Calculated properties

## BaSbO₃ (R3̄, no. 148)
DFT (r2SCAN) results
volume: 15 Å³/atom

## Mg₅HgS₂Te₄ (P3m1, no. 156)
hybrid DFT (HSE06) results
volume: 30 Å³/atom

## ordered Sc₀.₅In₀.₅N (R3̄m, no. 166), +2.4% isotropic strain within the (0001) plane
DFT (r2SCAN) results
volume: 13 Å³/atom

## MgZrIrCu (F-43m)
PET-OMat-S (machine-learned potential) results
volume: 17 Å³/atom